DFT results

AM05 predicts that Pb substituting for Nb in rhombohedral KNbO3 [R3m] (1 in 7) (remark: doubtful: it includes the strain energy of another functional's geometry) has a ΔE_sub of 8.52 eV. PET-OMat-S (machine-learned potential) gives rhombohedral Sc2SiS [R-3m] a Voigt–Reuss–Hill shear modulus of 40.21 GPa, a VRH Young's modulus of 103.2 GPa, a C11 of 114.8 GPa, a C12 of 53.82 GPa, a C13 of 60.67 GPa and a C33 of 138.5 GPa. PET-OMAD-S (machine-learned potential) gives Sc8AsP5S2 [Immm] a bulk elastic modulus of 99 GPa. r²SCAN+rVV10 predicts that rhombohedral ordered Zr0.5Ti0.5C(11-20) surface [R-3m] (8.0 Å thin film) has a density of states within about 0.2 eV of the Fermi energy of 0.373 states/eV per atom.